Relaxed structures from a DFT study of Ru(CO)4 adsorbed on Al-terminated RuAl(100) precovered with 22.3 Ru per nm²

They can include metastable forms and reference structures, such as a clean host or a free molecule. Learned potentials proposed many of the starting structures, and made any amorphous part.

A slab (Al48C4O4Ru61, net moment 1.6 μB), relaxed in rev-vdW-DF2 with the first 48 atoms held:
117
Lattice="10.7907 0 0 -4.1503 9.9606 0 0 0 30" pbc="T T F"
Al 0 0 6
Al 4.15 0.83 6
Al 8.3 1.66 6
Al 1.66 2.49 6
Al 5.81 3.32 6
Al -0.83 4.15 6
Al 3.32 4.98 6
Al 7.471 5.81 6
Al 0.83 6.64 6
Al 4.98 7.471 6
Al -1.66 8.3 6
Al 2.49 9.131 6
Ru 2.075 0.415 7.496
Ru 6.225 1.245 7.496
Ru -0.415 2.075 7.496
Ru 3.735 2.905 7.496
Ru 7.886 3.735 7.496
Ru 1.245 4.565 7.496
Ru 5.395 5.395 7.496
Ru -1.245 6.225 7.496
Ru 2.905 7.056 7.496
Ru 7.055 7.886 7.496
Ru 0.415 8.716 7.496
Ru 4.565 9.546 7.496
Al 0 0 8.993
Al 4.15 0.83 8.993
Al 8.3 1.66 8.993
Al 1.66 2.49 8.993
Al 5.81 3.32 8.993
Al -0.83 4.15 8.993
Al 3.32 4.98 8.993
Al 7.471 5.81 8.993
Al 0.83 6.64 8.993
Al 4.98 7.471 8.993
Al -1.66 8.3 8.993
Al 2.49 9.131 8.993
Ru 2.075 0.415 10.489
Ru 6.225 1.245 10.489
Ru -0.415 2.075 10.489
Ru 3.735 2.905 10.489
Ru 7.886 3.735 10.489
Ru 1.245 4.565 10.489
Ru 5.395 5.395 10.489
Ru -1.245 6.225 10.489
Ru 2.905 7.056 10.489
Ru 7.055 7.886 10.489
Ru 0.415 8.716 10.489
Ru 4.565 9.546 10.489
Al 2.509 9.123 11.944
Al 4.103 0.856 11.951
Al 8.322 1.651 11.965
Al 1.64 2.492 11.995
Al 5.79 3.348 11.963
Al -0.803 4.13 11.989
Al 3.324 4.982 11.986
Al 7.473 5.811 11.963
Al 0.848 6.621 11.964
Al 4.999 7.466 11.972
Al -1.686 8.307 11.966
Al -4.149 9.958 11.994
Ru 6.172 1.266 13.397
Ru 0.395 8.747 13.4
Ru 2.056 0.426 13.533
Ru 3.7 2.916 13.514
Ru 7.894 3.727 13.459
Ru 1.263 4.556 13.545
Ru 5.426 5.399 13.505
Ru -1.23 6.215 13.466
Ru 2.935 7.068 13.482
Ru 7.077 7.859 13.525
Ru 4.571 9.526 13.492
Ru -0.423 2.058 13.578
Al 8.174 1.642 14.789
Al 0.831 6.711 14.78
Al 2.397 9.22 14.78
Al 4.143 0.839 14.896
Al 5.791 3.291 14.88
Al 3.415 5.016 14.94
Al 7.57 5.724 14.907
Al -1.585 8.304 14.865
Al 1.628 2.488 15
Al -0.847 4.171 14.953
Al 5.029 7.447 14.951
Al 6.637 9.874 14.95
Ru 2.746 7.294 16.359
Ru -0.763 1.909 16.524
Ru 7.757 3.456 16.548
Ru 1.373 4.839 16.529
Ru 7.332 7.708 16.532
Ru 4.276 9.658 16.465
Ru 2.198 0.267 16.618
Ru 6.128 1.206 16.609
Ru 3.788 2.89 16.579
Ru 5.664 5.294 16.565
Ru -0.94 6.419 16.578
Ru 0.434 8.785 16.635
Ru 1.458 2.516 17.585
Ru -0.761 4.097 17.596
Ru 4.93 7.563 17.662
Ru 6.531 9.796 17.652
Ru 3.455 5.284 17.829
Ru 7.857 5.678 17.933
Ru 4.131 0.853 18.145
Ru 8.097 1.519 18.2
Ru 5.769 3.254 18.167
Ru 1.107 6.83 18.189
Ru -1.59 8.236 18.211
Ru 2.473 9.111 18.166
C 3.839 6.699 19.253
Ru 5.607 5.675 19.627
C 7.366 6.623 19.613
O 2.884 7.393 19.767
C 5.658 3.571 20.131
O -2.763 7.555 20.072
O 5.646 2.988 21.156
C 5.406 6.059 21.463
O 5.293 6.306 22.582

A slab (Al48C4O4Ru61), relaxed in rev-vdW-DF2 with the first 48 atoms held:
117
Lattice="10.7907 0 0 -4.1503 9.9606 0 0 0 30" pbc="T T F"
Al 0 0 6
Al 4.15 0.83 6
Al 8.3 1.66 6
Al 1.66 2.49 6
Al 5.81 3.32 6
Al -0.83 4.15 6
Al 3.32 4.98 6
Al 7.471 5.81 6
Al 0.83 6.64 6
Al 4.98 7.471 6
Al -1.66 8.3 6
Al 2.49 9.131 6
Ru 2.075 0.415 7.496
Ru 6.225 1.245 7.496
Ru -0.415 2.075 7.496
Ru 3.735 2.905 7.496
Ru 7.886 3.735 7.496
Ru 1.245 4.565 7.496
Ru 5.395 5.395 7.496
Ru -1.245 6.225 7.496
Ru 2.905 7.056 7.496
Ru 7.055 7.886 7.496
Ru 0.415 8.716 7.496
Ru 4.565 9.546 7.496
Al 0 0 8.993
Al 4.15 0.83 8.993
Al 8.3 1.66 8.993
Al 1.66 2.49 8.993
Al 5.81 3.32 8.993
Al -0.83 4.15 8.993
Al 3.32 4.98 8.993
Al 7.471 5.81 8.993
Al 0.83 6.64 8.993
Al 4.98 7.471 8.993
Al -1.66 8.3 8.993
Al 2.49 9.131 8.993
Ru 2.075 0.415 10.489
Ru 6.225 1.245 10.489
Ru -0.415 2.075 10.489
Ru 3.735 2.905 10.489
Ru 7.886 3.735 10.489
Ru 1.245 4.565 10.489
Ru 5.395 5.395 10.489
Ru -1.245 6.225 10.489
Ru 2.905 7.056 10.489
Ru 7.055 7.886 10.489
Ru 0.415 8.716 10.489
Ru 4.565 9.546 10.489
Al 8.279 1.684 11.938
Al -4.124 9.934 11.944
Al 4.147 0.832 11.974
Al 1.688 2.488 11.972
Al 5.791 3.351 11.974
Al -0.836 4.164 11.967
Al 3.327 4.983 11.988
Al 7.468 5.81 11.987
Al 0.822 6.639 11.984
Al 4.985 7.455 11.971
Al -1.645 8.273 11.977
Al 2.467 9.133 11.968
Ru -0.417 2.046 13.397
Ru 4.556 9.582 13.403
Ru 2.11 0.364 13.476
Ru 6.2 1.296 13.462
Ru 3.752 2.92 13.534
Ru 7.848 3.746 13.49
Ru 1.253 4.57 13.492
Ru 2.883 7.064 13.499
Ru 7.092 7.862 13.496
Ru 0.411 8.701 13.523
Ru 5.383 5.411 13.562
Ru -1.231 6.199 13.56
Al 8.273 1.673 14.825
Al 1.641 2.422 14.805
Al -0.836 4.033 14.801
Al 4.967 7.584 14.781
Al 2.488 9.227 14.831
Al -4.14 9.959 14.803
Al 4.188 0.822 14.91
Al 5.799 3.373 15.005
Al 3.273 5.007 14.952
Al 7.471 5.78 14.968
Al 0.869 6.638 14.983
Al -1.615 8.221 14.981
Ru -0.426 1.995 16.406
Ru 4.551 9.637 16.416
Ru 2.091 0.377 16.476
Ru 3.593 2.77 16.536
Ru 1.123 4.268 16.501
Ru 3.028 7.4 16.538
Ru 6.911 8.019 16.517
Ru 8.041 3.538 16.596
Ru -1.152 5.793 16.579
Ru 5.266 5.844 16.569
Ru 6.253 1.277 16.669
Ru 0.636 8.929 16.683
Ru 5.738 3.591 17.638
Ru 3.186 5.094 17.603
Ru 0.931 6.566 17.615
Ru -1.57 8.07 17.585
Ru 7.444 5.788 17.653
Ru 10.694 0.031 18
Ru 1.611 2.248 18.037
Ru 4.001 0.898 18.175
Ru 8.513 1.497 18.156
Ru -0.762 3.799 18.215
Ru 4.919 7.889 18.209
Ru 2.716 9.306 18.202
C 9.379 0.213 19.611
C 1.839 1.482 19.869
O 4.582 9.113 19.974
Ru -0.141 1.72 20.107
O 2.924 0.999 20.192
C -0.774 3.631 20.287
O -1.074 4.495 21.034
C -0.181 1.4 21.979
O -0.185 1.198 23.113

A slab (Al48C4O4Ru61), relaxed in rev-vdW-DF2 with the first 48 atoms held:
117
Lattice="10.7907 0 0 -4.1503 9.9606 0 0 0 30" pbc="T T F"
Al 0 0 6
Al 4.15 0.83 6
Al 8.3 1.66 6
Al 1.66 2.49 6
Al 5.81 3.32 6
Al -0.83 4.15 6
Al 3.32 4.98 6
Al 7.471 5.81 6
Al 0.83 6.64 6
Al 4.98 7.471 6
Al -1.66 8.3 6
Al 2.49 9.131 6
Ru 2.075 0.415 7.496
Ru 6.225 1.245 7.496
Ru -0.415 2.075 7.496
Ru 3.735 2.905 7.496
Ru 7.886 3.735 7.496
Ru 1.245 4.565 7.496
Ru 5.395 5.395 7.496
Ru -1.245 6.225 7.496
Ru 2.905 7.056 7.496
Ru 7.055 7.886 7.496
Ru 0.415 8.716 7.496
Ru 4.565 9.546 7.496
Al 0 0 8.993
Al 4.15 0.83 8.993
Al 8.3 1.66 8.993
Al 1.66 2.49 8.993
Al 5.81 3.32 8.993
Al -0.83 4.15 8.993
Al 3.32 4.98 8.993
Al 7.471 5.81 8.993
Al 0.83 6.64 8.993
Al 4.98 7.471 8.993
Al -1.66 8.3 8.993
Al 2.49 9.131 8.993
Ru 2.075 0.415 10.489
Ru 6.225 1.245 10.489
Ru -0.415 2.075 10.489
Ru 3.735 2.905 10.489
Ru 7.886 3.735 10.489
Ru 1.245 4.565 10.489
Ru 5.395 5.395 10.489
Ru -1.245 6.225 10.489
Ru 2.905 7.056 10.489
Ru 7.055 7.886 10.489
Ru 0.415 8.716 10.489
Ru 4.565 9.546 10.489
Al 1.696 2.465 11.939
Al -0.878 4.167 11.938
Al 4.179 0.815 11.984
Al 8.275 1.663 11.972
Al 5.809 3.323 11.989
Al 3.346 4.98 11.97
Al 7.428 5.817 11.979
Al 0.819 6.67 11.97
Al 4.988 7.457 11.997
Al -1.651 8.309 11.979
Al 2.489 9.135 11.989
Al -4.134 9.939 11.97
Ru -0.405 2.091 13.387
Ru 1.205 4.544 13.364
Ru 2.126 0.406 13.491
Ru 3.771 2.865 13.498
Ru 7.848 3.772 13.494
Ru -1.315 6.242 13.464
Ru 2.909 7.064 13.503
Ru 7.064 7.88 13.53
Ru 4.584 9.539 13.492
Ru 6.244 1.24 13.556
Ru 5.374 5.393 13.586
Ru 0.437 8.713 13.554
Al 0.045 0.083 14.825
Al 8.396 1.707 14.825
Al 1.637 2.5 14.785
Al -0.85 4.174 14.816
Al 3.173 4.917 14.767
Al 0.769 6.533 14.807
Al 2.583 9.122 14.949
Al 4.205 0.797 15.005
Al 5.839 3.3 14.996
Al 5.009 7.514 14.981
Al -1.648 8.31 14.96
Al 7.409 5.832 15.071
Ru 1.167 4.491 16.441
Ru -0.353 2.179 16.46
Ru 8.138 3.662 16.543
Ru 4.925 5.258 16.499
Ru -1.219 6.187 16.548
Ru 0.544 8.411 16.495
Ru 1.957 0.632 16.587
Ru 6.616 1.297 16.603
Ru 3.488 2.945 16.558
Ru 2.693 6.772 16.552
Ru 7.197 8.25 16.616
Ru 4.816 9.816 16.592
Ru 4.294 0.782 17.572
Ru 4.872 7.489 17.553
Ru 2.687 9.009 17.637
Ru 5.747 3.296 17.738
Ru 6.995 5.831 17.705
Ru -1.357 8.557 17.927
Ru 1.541 2.591 18.161
Ru -0.661 4.083 18.204
Ru 3.002 4.823 18.179
Ru 0.775 6.308 18.205
Ru 0.008 0.297 18.252
Ru 8.682 1.771 18.274
C 8.098 4.38 18.702
C 7.547 7.646 18.694
O 7.511 3.356 19.298
Ru -1.727 6.295 19.274
O 7 8.56 19.441
C 0.247 5.543 19.972
O 0.674 5.174 21.014
C -2.041 6.598 21.111
O -2.247 6.786 22.23

A slab (Al48C4O4Ru61), relaxed in rev-vdW-DF2 with the first 48 atoms held:
117
Lattice="10.7907 0 0 -4.1503 9.9606 0 0 0 30" pbc="T T F"
Al 0 0 6
Al 4.15 0.83 6
Al 8.3 1.66 6
Al 1.66 2.49 6
Al 5.81 3.32 6
Al -0.83 4.15 6
Al 3.32 4.98 6
Al 7.471 5.81 6
Al 0.83 6.64 6
Al 4.98 7.471 6
Al -1.66 8.3 6
Al 2.49 9.131 6
Ru 2.075 0.415 7.496
Ru 6.225 1.245 7.496
Ru -0.415 2.075 7.496
Ru 3.735 2.905 7.496
Ru 7.886 3.735 7.496
Ru 1.245 4.565 7.496
Ru 5.395 5.395 7.496
Ru -1.245 6.225 7.496
Ru 2.905 7.056 7.496
Ru 7.055 7.886 7.496
Ru 0.415 8.716 7.496
Ru 4.565 9.546 7.496
Al 0 0 8.993
Al 4.15 0.83 8.993
Al 8.3 1.66 8.993
Al 1.66 2.49 8.993
Al 5.81 3.32 8.993
Al -0.83 4.15 8.993
Al 3.32 4.98 8.993
Al 7.471 5.81 8.993
Al 0.83 6.64 8.993
Al 4.98 7.471 8.993
Al -1.66 8.3 8.993
Al 2.49 9.131 8.993
Ru 2.075 0.415 10.489
Ru 6.225 1.245 10.489
Ru -0.415 2.075 10.489
Ru 3.735 2.905 10.489
Ru 7.886 3.735 10.489
Ru 1.245 4.565 10.489
Ru 5.395 5.395 10.489
Ru -1.245 6.225 10.489
Ru 2.905 7.056 10.489
Ru 7.055 7.886 10.489
Ru 0.415 8.716 10.489
Ru 4.565 9.546 10.489
Al 3.342 4.956 11.938
Al 0.804 6.667 11.944
Al 0.008 0.002 11.984
Al 4.152 0.831 11.987
Al 8.294 1.658 11.988
Al 1.666 2.477 11.967
Al 5.83 3.289 11.974
Al -0.858 4.152 11.972
Al 7.473 5.809 11.974
Al 5.004 7.469 11.968
Al -1.675 8.329 11.977
Al 2.486 9.146 11.971
Ru 1.247 4.594 13.397
Ru 2.914 7.019 13.403
Ru -0.423 2.071 13.492
Ru 3.773 2.894 13.49
Ru 7.869 3.721 13.535
Ru 5.421 5.345 13.463
Ru -1.28 6.277 13.476
Ru 7.06 7.9 13.523
Ru 0.378 8.739 13.496
Ru 4.587 9.537 13.499
Ru 2.061 0.442 13.56
Ru 6.238 1.229 13.562
Al 1.666 2.607 14.801
Al -0.811 4.219 14.805
Al 3.348 4.968 14.825
Al 0.82 6.642 14.803
Al 4.984 7.374 14.831
Al 2.504 9.017 14.781
Al 7.434 5.819 14.911
Al 10.751 0.002 14.983
Al 4.15 0.859 14.968
Al 8.347 1.634 14.952
Al 5.823 3.267 15.006
Al -1.705 8.38 14.981
Ru 1.258 4.646 16.405
Ru 2.919 6.964 16.415
Ru -0.293 2.373 16.501
Ru 8.029 3.873 16.537
Ru -1.259 6.264 16.476
Ru 0.561 8.58 16.517
Ru 4.442 9.201 16.537
Ru 1.98 0.847 16.579
Ru 6.353 0.796 16.569
Ru 3.581 3.1 16.595
Ru 5.369 5.364 16.669
Ru 6.834 7.674 16.684
Ru 10.688 0.077 17.617
Ru 8.433 1.547 17.601
Ru 5.885 3.049 17.637
Ru -1.748 8.532 17.585
Ru 4.174 0.85 17.653
Ru -0.779 4.393 18.038
Ru 0.929 6.608 18.001
Ru 1.593 2.841 18.214
Ru 3.11 5.142 18.154
Ru 7.623 5.745 18.176
Ru 4.753 7.296 18.203
Ru 2.552 8.713 18.208
C 2.247 6.426 19.61
C -1.004 5.16 19.87
O 2.896 7.485 19.971
Ru 0.976 4.92 20.108
O -2.087 5.646 20.194
C 1.606 3.006 20.285
O 1.905 2.142 21.034
C 1.017 5.234 21.98
O 1.025 5.434 23.115

A slab (Al48C4O4Ru61, net moment 1.4 μB), relaxed in rev-vdW-DF2 with the first 48 atoms held:
117
Lattice="10.7907 0 0 -4.1503 9.9606 0 0 0 30" pbc="T T F"
Al 0 0 6
Al 4.15 0.83 6
Al 8.3 1.66 6
Al 1.66 2.49 6
Al 5.81 3.32 6
Al -0.83 4.15 6
Al 3.32 4.98 6
Al 7.471 5.81 6
Al 0.83 6.64 6
Al 4.98 7.471 6
Al -1.66 8.3 6
Al 2.49 9.131 6
Ru 2.075 0.415 7.496
Ru 6.225 1.245 7.496
Ru -0.415 2.075 7.496
Ru 3.735 2.905 7.496
Ru 7.886 3.735 7.496
Ru 1.245 4.565 7.496
Ru 5.395 5.395 7.496
Ru -1.245 6.225 7.496
Ru 2.905 7.056 7.496
Ru 7.055 7.886 7.496
Ru 0.415 8.716 7.496
Ru 4.565 9.546 7.496
Al 0 0 8.993
Al 4.15 0.83 8.993
Al 8.3 1.66 8.993
Al 1.66 2.49 8.993
Al 5.81 3.32 8.993
Al -0.83 4.15 8.993
Al 3.32 4.98 8.993
Al 7.471 5.81 8.993
Al 0.83 6.64 8.993
Al 4.98 7.471 8.993
Al -1.66 8.3 8.993
Al 2.49 9.131 8.993
Ru 2.075 0.415 10.489
Ru 6.225 1.245 10.489
Ru -0.415 2.075 10.489
Ru 3.735 2.905 10.489
Ru 7.886 3.735 10.489
Ru 1.245 4.565 10.489
Ru 5.395 5.395 10.489
Ru -1.245 6.225 10.489
Ru 2.905 7.056 10.489
Ru 7.055 7.886 10.489
Ru 0.415 8.716 10.489
Ru 4.565 9.546 10.489
Al -0.002 0.006 11.95
Al 4.164 0.822 11.97
Al 8.3 1.661 11.965
Al 1.635 2.496 11.968
Al 5.802 3.324 11.958
Al -0.83 4.144 11.983
Al 3.284 5.011 11.977
Al 7.479 5.793 11.967
Al 0.846 6.637 11.996
Al 4.963 7.48 11.969
Al -1.619 8.283 11.969
Al 2.494 9.129 11.986
Ru 2.085 0.396 13.439
Ru 3.681 2.939 13.444
Ru 7.086 7.888 13.428
Ru 6.229 1.268 13.484
Ru -0.423 2.055 13.489
Ru 7.864 3.711 13.485
Ru 5.348 5.411 13.454
Ru -1.213 6.201 13.508
Ru 0.454 8.705 13.535
Ru 4.584 9.563 13.482
Ru 1.232 4.556 13.552
Ru 2.907 7.074 13.565
Al 4.112 0.884 14.816
Al 5.675 3.363 14.827
Al 7.436 5.838 14.796
Al 1.66 2.434 14.914
Al -0.869 4.059 14.926
Al 5.058 7.487 14.859
Al -1.629 8.265 14.882
Al 2.575 9.24 14.944
Al -4.077 9.926 14.868
Al 8.315 1.631 14.982
Al 3.271 4.993 14.997
Al 0.859 6.617 14.998
Ru 7.618 3.861 16.34
Ru 2.198 0.345 16.489
Ru 5.987 1.427 16.495
Ru -1.352 6.069 16.523
Ru 7.141 7.766 16.543
Ru 0.515 8.909 16.509
Ru 4.887 9.445 16.532
Ru -0.304 1.888 16.593
Ru 3.685 2.884 16.646
Ru 1.097 4.296 16.648
Ru 5.405 5.478 16.567
Ru 3.147 7.324 16.608
Ru 0.914 6.63 17.587
Ru 8.098 1.741 17.796
Ru 3.161 5.131 17.756
Ru -1.167 3.947 17.938
Ru -1.496 8.211 17.898
Ru 2.553 9.42 17.942
Ru 4.137 0.823 18.122
Ru 5.862 3.435 18.137
Ru 7.431 5.729 18.072
Ru 1.687 2.208 18.177
Ru 5.229 7.497 18.202
Ru -3.867 9.761 18.162
C 9.157 0.175 18.886
C 8.377 3.126 19.322
O 4.27 9.15 19.367
Ru -0.725 1.848 19.612
O 7.344 3.679 19.822
C 1.35 1.716 20.081
O 2.004 1.499 21.046
C 9.685 1.621 21.447
O 9.445 1.477 22.565

A slab (Al48Ru60, net moment 2.3 μB), relaxed in rev-vdW-DF2 with the first 48 atoms held:
108
Lattice="10.7907 0 0 -4.1503 9.9606 0 0 0 30" pbc="T T F"
Al 0 0 6
Al 4.15 0.83 6
Al 8.3 1.66 6
Al 1.66 2.49 6
Al 5.81 3.32 6
Al -0.83 4.15 6
Al 3.32 4.98 6
Al 7.471 5.81 6
Al 0.83 6.64 6
Al 4.98 7.471 6
Al -1.66 8.3 6
Al 2.49 9.131 6
Ru 2.075 0.415 7.496
Ru 6.225 1.245 7.496
Ru -0.415 2.075 7.496
Ru 3.735 2.905 7.496
Ru 7.886 3.735 7.496
Ru 1.245 4.565 7.496
Ru 5.395 5.395 7.496
Ru -1.245 6.225 7.496
Ru 2.905 7.056 7.496
Ru 7.055 7.886 7.496
Ru 0.415 8.716 7.496
Ru 4.565 9.546 7.496
Al 0 0 8.993
Al 4.15 0.83 8.993
Al 8.3 1.66 8.993
Al 1.66 2.49 8.993
Al 5.81 3.32 8.993
Al -0.83 4.15 8.993
Al 3.32 4.98 8.993
Al 7.471 5.81 8.993
Al 0.83 6.64 8.993
Al 4.98 7.471 8.993
Al -1.66 8.3 8.993
Al 2.49 9.131 8.993
Ru 2.075 0.415 10.489
Ru 6.225 1.245 10.489
Ru -0.415 2.075 10.489
Ru 3.735 2.905 10.489
Ru 7.886 3.735 10.489
Ru 1.245 4.565 10.489
Ru 5.395 5.395 10.489
Ru -1.245 6.225 10.489
Ru 2.905 7.056 10.489
Ru 7.055 7.886 10.489
Ru 0.415 8.716 10.489
Ru 4.565 9.546 10.489
Al 8.27 1.686 11.939
Al -4.121 9.936 11.939
Al 4.15 0.83 11.976
Al 1.688 2.488 11.968
Al 5.79 3.347 11.98
Al -0.837 4.169 11.967
Al 3.33 4.978 11.987
Al 7.471 5.81 11.986
Al 0.822 6.642 11.986
Al 4.987 7.452 11.967
Al -1.64 8.274 11.979
Al 2.462 9.133 11.968
Ru -0.418 2.048 13.39
Ru 4.565 9.575 13.389
Ru 2.106 0.369 13.478
Ru 6.193 1.291 13.479
Ru 3.738 2.913 13.537
Ru 7.849 3.753 13.494
Ru 1.256 4.564 13.492
Ru 2.895 7.056 13.491
Ru 7.091 7.869 13.492
Ru 0.413 8.704 13.537
Ru 5.385 5.416 13.561
Ru -1.232 6.205 13.56
Al 8.29 1.665 14.799
Al 1.624 2.414 14.812
Al -0.824 4.03 14.798
Al 4.975 7.593 14.794
Al 2.525 9.206 14.814
Al -4.146 9.959 14.794
Al 4.149 0.825 14.93
Al 5.777 3.376 14.988
Al 3.279 4.997 14.956
Al 7.474 5.812 14.96
Al 0.878 6.621 14.958
Al -1.629 8.245 14.984
Ru -0.436 1.959 16.456
Ru 3.044 7.383 16.548
Ru 4.582 9.664 16.455
Ru 1.976 0.408 16.561
Ru 6.302 1.252 16.568
Ru 3.501 2.759 16.594
Ru 8.048 3.558 16.57
Ru 1.114 4.231 16.552
Ru -1.129 5.803 16.564
Ru 5.298 5.828 16.56
Ru 6.885 8.076 16.569
Ru 0.652 8.84 16.592
Ru 5.728 3.527 17.568
Ru 3.217 5.071 17.594
Ru 7.48 5.825 17.63
Ru 0.959 6.532 17.61
Ru -1.588 8.102 17.566
Ru 4.135 0.813 17.995
Ru 10.659 0.072 18.128
Ru 8.42 1.593 18.121
Ru 1.462 2.285 18.149
Ru 2.686 9.325 18.144
Ru -0.771 3.757 18.189
Ru 4.919 7.871 18.196
